Computed values

bimolecular surface reaction of Al(CH3)3F and MoF5 adsorbates to Al(CH3)2F and Mo(CH3)F5 adsorbates on the (321) face of molybdenum by optB88-vdW//rev-vdW-DF2 (remark: the same calculation in rev-vdW-DF2 missed its lab check; a bond is so stretched that an adsorbate may be little more than its pieces; the barrier may be far too high, as the path may not begin at the reactant's lowest pose; only an estimate, as no saddle converged) -> activation energy relative to the separately adsorbed reactants 1.22 eV
hydrogen abstraction from HCOOH* by acac*, yielding HCOO* and Hacac*, on Ru(0001), Hacac: acetylacetone (enol), acac: acetylacetonate by rev-vdW-DF2 (remark: this method missed its lab check) -> activation energy relative to the separately adsorbed reactants 0.04 eV
reaction Rh(hfac)(CO)2* + H* → Rh(CO)2* + Hhfac* on Rh(111), Hhfac: hexafluoroacetylacetone (enol), hfac: hexafluoroacetylacetonate by RPBE//rev-vdW-DF2 (remark: the saddle is only one stage's, and another may be higher; DFT didn't follow the whole path) -> activation energy relative to the separately adsorbed reactants 0.87 eV